DFT results

Calculations on the (01-12) surface plane of actinium oxide (AcO) (P-3m1) with r2SCAN+rVV10 yield an electron work function of 2.30 eV.
With DFT (r2SCAN), we obtain for the (10-10) surface of Hf2Sn (P63/mmc) an electron work function of 3.76 eV.
Calculations on the (0001) surface of ScMo3N6 (P63/mcm) with DFT (r2SCAN) yield an electron work function of 2.00 eV.
With DFT (r2SCAN), we obtain for the (103) surface of SrPd2Bi2 (P4/nmm) an electron work function of 3.83 eV.